crystal & case & theory & remark & net growth per cycle of ruthenium at a deposition temperature of 300 °C [atoms/nm²] \\
\hline
Ru growth on Ru(0001) by thermal ALD, half-cycle A: RuF5, half-cycle B: N2H4 & doses: 10 Pa for 2 s then 100 Pa for 10 s, with 5 s purges & a mean-field microkinetic model on rev-vdW-DF2 (worse than guessing on published processes) & this model missed its lab check; no growth of Ru; that may be false, as this functional puts deposition too far uphill; a gap in growth may be false, as a full layer can jam in the model & 0.020 \\